NiRhPd2 [Cm]
functional: r2SCAN
single-crystal elastic constant C11: 334 GPa
single-crystal elastic constant C12: 124 GPa
single-crystal elastic constant C13: 145 GPa
single-crystal elastic constant C22: 338 GPa
single-crystal elastic constant C23: 150 GPa
single-crystal elastic constant C33: 281 GPa